* calcium nitride bromide (R3m, No. 160): v2-sregTM (remark: doubtful) harmonic average of the effective mass of holes over crystal directions 2.858 m₀
* Cl6 Pd1 Tl2 (Fm-3m, No. 225): r2SCAN average electron effective mass 0.65 m₀